* rhombohedral Cr1 Na4 S8 Y3 (R-3m): r2SCAN mean Bader basin volume (Na) 9.3 Å³, mean Bader basin volume (Y) 14.1 Å³, mean Bader basin volume (Cr) 10.8 Å³, mean Bader basin volume (S) 31.8 Å³